Calculated properties

## underdense amorphous InGaZnO4 of density 4.75 g/cm³, In atom (neighbours O at 2.10, 2.11, 2.28, 2.29 and 2.32 Å; H at 1.90 Å; nearest metal In at 3.00 Å; 1.9 Å from the defect) at an O vacancy holding one H (charge 0; as H on metal; the missing O was bonded to 2 In and 1 Zn; nearest metals In at 1.6 Å, Zn at 2.4 Å, In at 2.4 Å, Ga at 3.0 Å and In at 3.7 Å)
DFT (r2SCAN) results
remark: not checked against measurements; a learned potential made the glass; it may ionize in a larger cell; this method's Ga and In couplings were 30 to 70% too small in two measured radicals; the isotropic part lacks core polarization; this form is never the stable one in HSE06
isotropic ¹¹⁵In HFCC: 727 MHz
¹¹⁵In A-tensor principal value (smallest by absolute value): 701 MHz
middle eigenvalue of the In-115 hyperfine matrix (ordered by magnitude): 704 MHz
principal hyperfine parameter A_ii of ¹¹⁵In (largest in magnitude): 775 MHz